Calculated properties

compound; space group; functional; N(E) within ~0.2 eV of E_F [states/eV per atom]; mean Fermi velocity ⟨v_F⟩ [10⁵ m/s]
CrVP2; Imm2; LDA (VWN); 0.622; 2.819